formula  symmetry  system  method  electron effective mass [electron masses]
ZrK3NaSe2S2  No. 35  -  vdW-DF-cx  0.69
PTeF3  No. 31  pressurized to 8 GPa  rev-vdW-DF2  0.69
ScSb3Se4Te2  No. 8  uniaxially strained by -3% along [010]  rev-vdW-DF2  0.29
ZnCaAs  No. 12  -  PBEsol+D3  0.39
Cd3Zn2Se2Te3  R3m  +4.5% shear strain between [1-100] and [0001]  PBEsol  0.06
Au3Sc3S3Te2Se  Cm  -  r2SCAN  0.51
NaSbO3  No. 63  uniaxially strained by +2% along [010]  optB88-vdW  0.46
InGaN2  P-3m1  -  r2SCAN  0.24